Computed values

[HISS+SOC] Sr2NiCuSb2 (space group P-6m2, #187), +1.2% biaxial strain in the (0001) plane: DOS within ~0.2 eV of EF = 0.218 states/eV per atom, E_strained − E_unstrained = 3.530 meV/atom, average in-plane stress (tensile positive) = 1.795 GPa
[r²SCAN] strontium monoaluminate (SrAl2O4) (space group Fd-3m, #227): static relative permittivity = 11
[HSE06] Nb5Cu (space group P4/mmm, #123): DOS within ~0.2 eV of EF = 0.846 states/eV per atom
[DD-PBE0] Pb2CdSnSe4 (space group R3m), +1.6% uniaxial strain along [0001], other dimensions held: calculated minimum direct band gap = 0.699 eV
[mBEEF] rutile-type ruthenia: DOS within ~0.2 eV of EF = 0.483 states/eV per atom
[PBEsol] MgPd2Zn3 (space group P6/mmm, #191) (remark: without LO-TO splitting): top zone-centre optical mode = 289 cm⁻¹
[PBEsol] CaLaZnIn (space group F-43m, #216): elastic stiffness constant C44 = 37.05 GPa, polarization-averaged intraband plasma energy = 3.293 eV, mean ρ0 × λ over crystal directions = 23.54 10⁻¹⁶ Ω m², Poisson's ratio νH in the Hill approximation = 0.254, polycrystalline P-wave velocity = 3.877 km s⁻¹, isotropic aggregate VS = 2.226 km s⁻¹
[SOGGA11-X] InGa4As5 (space group I-4m2, #119): calculated energy gap = 2.5 eV [measured: Ga0.8In0.2As (alloy, F-43m): band gap = 1.13 eV (film, 300 K, direct; epitaxial single crystal on (100) GaAs, n = 1e17-1e18 cm-3, electroreflectance)]
[r²SCAN] CdGa4P4S (space group R3m, #160) (remark: without LO-TO splitting): top zone-centre optical mode = 384 cm⁻¹
[LDA] RbAsTe2 (space group R3m, #160): me* = 0.11 m₀
[PBEsol] Eu3Sn2Se2Te3 (space group R3m) (remark: without LO-TO splitting): top zone-centre optical mode = 146 cm⁻¹
[SCAN+rVV10] zirconium disulphide (ZrS2) (space group C2/m, #12): ΔEf = -1.8 eV/atom [measured: ZrS2 (hexagonal, P-3m1): formation enthalpy = -577.4 kJ/mol, or -1.995 eV/atom (298 K)]
[optB88-vdW] Na2CuAs (space group Cmcm): mean atomic volume = 21 Å3/atom
[M05-2X] magnesium zirconium trioxide (MgZrO3) (space group R-3c, #167): calculated minimum direct band gap = 9.113 eV
[r²SCAN] tantalum digermanide (TaGe2) (space group P6222, #180), at 15 GPa: cell length a = 4.824 Å, c lattice constant = 6.620 Å, density ρ = 12.18 g/cc, average distance from each atom to its closest neighbor = 2.602 Å, shortest Ge nearest-neighbour distance = 2.594 Å, maximum first-shell Ge–neighbour separation r_max = 2.815 Å [measured: TaGe2 (CrSi2 type, P6222) at ambient pressure: a = 4.948 Å, density = 11.392 g/cm³ (X-ray density)]
[HSE06] Cd2SeTe (space group I-42d), at 1.5 GPa: lowest zone-center optical phonon frequency (negative if imaginary) = 38.17 cm⁻¹